Compound  Space group  Functional  Result
rhombohedral F6FrTc  R-3m, rhombohedral  r²SCAN  francium electric field gradient (Vzz) 8.20 ×10²¹ V/m²; francium electric field gradient (EFG) asymmetry parameter 0.20; technetium electric field gradient (Vzz) 19.5 ×10²¹ V/m²; technetium electric field gradient (EFG) asymmetry parameter 0.08; magnitude of e²qQ/h at the Tc site 60.8 MHz; highest zero-field quadrupole resonance frequency of the Tc nuclei 10.1 MHz
Ba8RhAs3Br4  R-3m  r2SCAN+rVV10  E_form -1.7 eV per atom
orthorhombic Ga9Mg3Pd2  Immm, orthorhombic  r²SCAN  Pd 4d orbital occupancy per atom 9.3; occupied Pd 4d band centre relative to EF -3.90 eV; Ga 4s orbital occupancy per atom 1.1; occupied Ga 4s band centre relative to EF -6.90 eV; Ga 4p orbital occupancy per atom 2.4; occupied Ga 4p band centre relative to EF -3.88 eV
hexagonal As2Cr3Fe3Si  P-62m, hexagonal  r²SCAN  partial DOS of Cr 3d states at EF per eV and Cr atom 0.75; partial DOS of Fe 3d states at EF per eV and Fe atom 0.72; partial DOS of Si 3p states at EF per eV and Si atom 0.14; partial DOS of As 4s states at EF per eV and As atom 0.025; partial DOS of As 4p states at EF per eV and As atom 0.17
orthorhombic CaCs2Te2  Ibam, orthorhombic  HSE06  theoretical smallest direct band-gap energy Eg,dir 3.36 eV; bandgap calculated with spin–orbit coupling (SOC) 2.98 eV; theoretical smallest direct gap including spin–orbit coupling (SOC) 3.26 eV
trigonal Bi2CNTi4  P-3m1, trigonal  r²SCAN  nitrogen electric field gradient (Vzz) -0.48 ×10²¹ V/m²; nitrogen electric field gradient (EFG) asymmetry parameter 0.00; magnitude of e²qQ/h at the N site 0.238 MHz; highest zero-field quadrupole resonance frequency of the N nuclei 0.179 MHz
monoclinic Ba2BiO11V3  P21/c, monoclinic  r2SCAN shifted to the HSE06 gap  index of refraction along b at a wavelength of 589 nm 2.06; refractive index at 589 nm normal to the bc plane 2.10; refractive index at 589 nm for light polarized along c 2.14
KCuTiTeSe2  Cmcm  r2SCAN+rVV10  partial DOS of Cu 3d states at EF per eV and Cu atom 0.064; partial DOS of Ti 3d states at EF per eV and Ti atom 0.36; partial DOS of Te 5s states at EF per eV and Te atom 0.001; partial DOS of Te 5p states at EF per eV and Te atom 0.15; partial DOS of Se 4p states at EF per eV and Se atom 0.073
monoclinic BiCeS4Tl2  P2/m, monoclinic  r2SCAN+rVV10  bismuth electric field gradient (Vzz) 4.18 ×10²¹ V/m²; bismuth electric field gradient (EFG) asymmetry parameter 0.48; magnitude of e²qQ/h at the Bi site 42.7 MHz; highest zero-field quadrupole resonance frequency of the Bi nuclei 6.97 MHz
LaNiPdAl  P-3m1  r²SCAN  La 5d orbital occupancy per atom 2.1; occupied La 5d band centre relative to EF -2.45 eV; La 4f orbital occupancy per atom 0.2; occupied La 4f band centre relative to EF -1.96 eV; Ni 3d orbital occupancy per atom 8.9; occupied Ni 3d band centre relative to EF -1.90 eV
tetragonal Ca5Ge3O  I4/mcm, tetragonal  r²SCAN  E_form -1.2 eV per atom
triclinic C18H20N6O6  P-1, triclinic  r2SCAN+SOC  SOC-corrected r2SCAN band gap 3.21 eV